DFT results

## K2PtH4 (space group P42/mnm)
PET-MAD-S 1.6+D3(BJ) (machine-learned potential) results
volume: 17.5 Å³ per atom

## Pb8Sn2SeS5Te4 (space group Amm2)
HSE results
remark: doubtful: it includes the strain energy of another functional's geometry
energy of mixing from Pb4SnSe3Te2 and Pb4SnS3Te2 in the I4mm structure: 6.245 meV/atom

## tetragonal Ti4BTe2 (space group I4/m, #87), Ti_Te^{0}, relative to the pure elements, supercell of 28 atoms
HSE results
remark: doubtful: it includes the strain energy of another functional's geometry
formation energy: 2.86 eV

## IrCo3Ag3Cu (space group P-4m2), In substituting for Ir, 1 in 4
r²SCAN results
density of states within about 0.4 eV of the Fermi level: 0.638 states/eV per atom
spin polarisation near the Fermi level: -60.90 %
net spin moment of the cell: 25.49 μB
largest spin moment on one atom: 2.064 μB

## La2AgAuGa4 (space group Amm2)
GGA-PBEsol results
bulk modulus: 85 GPa

## rhombohedral Sb2STe2 (space group R-3m, #166), 2D slab, 1L
TM results
hole mass (harmonic mean over directions): 0.246 m_e

## NpSe (space group Fm-3m), (110) surface, 10.1 Å film
GGA-PBEsol results
work function: 2.92 eV

## trigonal SrLaPd2As2 (space group P-3m1, #164), Ba_Sr, site fraction 1/4
GGA-PBEsol results
substitution energy: 0.08 eV

## trigonal CsAu3S2 (space group P-3m1, #164), Au_S^{0}, relative to the pure elements, supercell of 36 atoms
GGA-PBEsol results
formation energy: 2.46 eV

## trigonal V4Au2CN (space group P-3m1, #164), Si_C, site fraction 1/4
r2SCAN-L results
density of states within about 0.4 eV of the Fermi level: 0.767 states/eV per atom

## cubic CoCu2 (space group Fm-3m, #225)
GGA-PBEsol results
density of states within about 0.2 eV of the Fermi level: 1.796 states/eV per atom
mean Fermi velocity: 1.541 10⁵ m/s
spin polarisation near the Fermi level: -79.16 %
largest spin moment on one atom: 1.467 μB

## orthorhombic MnFeCo4Ni4 (space group Pmm2, #25)
GGA-PBEsol results
remark: doubtful
density: 9.257 g/cm³
mean distance to the nearest neighbour: 2.425 Å
lattice constant a: 2.431 Å
lattice constant b: 3.520 Å
lattice constant c: 12.18 Å
mean distance from Fe to its 12 nearest neighbours: 2.457 Å

## hexagonal BaPd2Ge (space group P6_3/mmc, #194), (11-20) face, thickness t = 8.8 Å
r²SCAN results
work function: 3.16 eV

## V2MoAu (space group P4/nmm), (001) surface, 12.3 Å film
r2SCAN+SOC results
work function: 4.92 eV

## rhombohedral Sc4PdNi2Cu (space group R-3m, #166)
AM05 results
density of states within about 0.4 eV of the Fermi level: 0.736 states/eV per atom

## tetragonal Tl2HgSiSe4 (space group I-42m, #121), (001) face, thickness t = 13.4 Å
GGA-PBEsol results
surface energy: 0.65 J/m²

## hexagonal Mg5Au3 (space group P6_3/mcm, #193), Li_Mg (8-fold site), site fraction 1/20
PET-MAD-S 1.6 (machine-learned potential) results
substitution energy: -0.02 eV

## L12 NbRh3, (311) face, thickness t = 4.6 Å
HSE results
work function: 4.35 eV

## Hf2CSe (space group R3m), Sn substituting for Hf (site 1 of 2), 1 in 14
HSE results
density of states within about 0.4 eV of the Fermi level: 0.173 states/eV per atom

## VWAsP (space group Pmn21), (100) surface, 9.8 Å film
r²SCAN results
surface energy: 1.97 J/m²

## hexagonal W2MoCrN4 (space group P-62m, #189)
r²SCAN results
remark: doubtful
magnetic moment: 0.19 μB per atom

## monoclinic TaAu5 (space group C2/m, #12), (110) face, thickness t = 8.3 Å
r²SCAN results
density of states within about 0.2 eV of the Fermi level: 0.480 states/eV per atom

## rhombohedral MgBiO3 (space group R3, #146), Ca_Mg (site 1 of 2), site fraction 1/8
r²SCAN results
lattice constant a: 5.589 Å
lattice constant c: 14.19 Å
mean distance from the doped site to its 6 nearest neighbours: 2.359 Å
change in volume per atom: 1.516 %

## Ti2CGe MAX phase (space group P6_3/mmc, #194), V_C^{0}, relative to the pure elements, supercell of 32 atoms
SevenNet-0 (machine-learned potential) results
formation energy: 2.80 eV

## orthorhombic NbW3Se8 (space group Pmm2, #25), Cl_Se (site 2 of 4), site fraction 1/16
SG4 results
density of states within about 0.4 eV of the Fermi level: 0.316 states/eV per atom

## Ca3Pt2Ge3 (space group P21/m)
HSE results
density of states within about 0.4 eV of the Fermi level: 0.398 states/eV per atom

## monoclinic ordered In1.5Al0.5NAs (space group Pm, #6)
r²SCAN results
lattice constant a: 6.611 Å
lattice constant b: 3.813 Å
lattice constant c: 12.61 Å

## cubic IrRhZnSn (space group F-43m, #216)
TM results
remark: doubtful: it includes the strain energy of another functional's geometry
formation energy: -0.42 eV per atom

## tetragonal BaGa3Si (space group I4mm, #107), Ga_Si^{0}, 45-site supercell
SOGGA results
density of states within about 0.4 eV of the Fermi level: 0.277 states/eV per atom

## tetragonal LaIrSbO (space group P4/nmm, #129)
r²SCAN results
volume: 20.1 Å³ per atom

## ilmenite magnesium titanate, Ir_Ti, site fraction 1/8
LAK results
net spin moment of the cell: 1 μB
largest spin moment on one atom: 0.731 μB

## monoclinic SnGe4C (space group Cm, #8), (010) face, thickness t = 7.6 Å
GGA-PBEsol results
theoretical band gap: 0.16 eV